First-principles data

orthorhombic lanthanum tantalate by r²SCAN0 → calculated widest gap in the density of states around EF 6.078 eV, calculated energy gap between occupied and unoccupied states 6.078 eV
CaCoMnGe2 (space group I-4m2), (100) surface, 7.9 Å film by WC → average DOS within approximately ±0.2 eV of the Fermi level 0.582 states/eV per atom, spin polarization around the Fermi energy 5.25 %, maximum spin magnetic moment on a single atom 3.414 Bohr magnetons
Cr23C6 (space group Fm-3m), Li substituting for Cr (12-fold site), 1 in 23 by r²SCAN+rVV10 → average DOS within approximately ±0.4 eV of the Fermi level 0.695 states/eV per atom
CaLa2O2RhS4 (space group P-1, triclinic) by DFT-PBEsol → average DOS within approximately ±0.4 eV of the Fermi level 0.370 states/eV per atom, highest Gamma-point phonon wavenumber of the calculated cell 490.9 cm⁻¹
BaMg2LaCo (space group P4/mmm), neutral La vacancy, 30-atom cell, from the pure elements by DFT-PBEsol → E_form 1.88 eV
Al2MnV (space group F-43m, cubic), (110)-oriented surface, film thickness 12.4 Å by HLE16 (remark: doubtful) → workfunction 5.00 eV
Co2La4Zn3 (space group P2/m, monoclinic) by MS1 → average DOS within approximately ±0.4 eV of the Fermi level 0.799 states/eV per atom
Pb7Se3Te4 (space group P1, triclinic), neutral tellurium monovacancy (V_{Te}) (site 3 of 4), supercell size: 42 atoms, reference: pure elements by vdW-DF3-opt1 (remark: doubtful: it includes the strain energy of another functional's geometry) → E_form 2.27 eV
Mg3RhAg2 (space group P-3m1), neutral Mg-on-Rh antisite, 48-atom cell by DFT-PBEsol → average DOS within approximately ±0.4 eV of the Fermi level 0.334 states/eV per atom
CsS2Yb (space group R-3m, rhombohedral), (11-20)-oriented surface, film thickness 7.9 Å by HSE12s (remark: doubtful: it includes the strain energy of another functional's geometry) → E_surf 0.50 J/m2
Hg2S3Zn (space group C2, monoclinic), mercury-site gallium (Ga_{Hg}), x_Ga = 12.5% by DFT (LDA) (remark: doubtful: the moment doesn't fit the electron count, so bands are partly filled on this k-mesh) → M_tot per cell 0.528 Bohr magnetons, maximum spin magnetic moment on a single atom 0.178 Bohr magnetons
F8MgO2V2 (space group C2/m, monoclinic), two-dimensional structure, thickness of 2 layers by HSE06+D3(BJ) → ionization energy 11.16 eV
Al2HfMg (space group P4/mmm, tetragonal) by HSE03 → average DOS within approximately ±0.4 eV of the Fermi level 0.290 states/eV per atom
Ba2Cu4Sb3Sn (space group P-4m2, tetragonal), neutral barium monovacancy (V_{Ba}), 30-atom supercell by DFT-HSE06 → average DOS within approximately ±0.4 eV of the Fermi level 0.328 states/eV per atom
1T-ZrTe2 (space group P-3m1), Sr substituting for Zr, 1 in 9 by DFT-HSE06 (remark: doubtful: it includes the strain energy of another functional's geometry) → substitution energy 1.19 eV
As2BaMgSr (space group Cmc21, orthorhombic) by PET-MAD-S 1.6 (machine-learned potential) → volume per atom 30.6 Å³/atom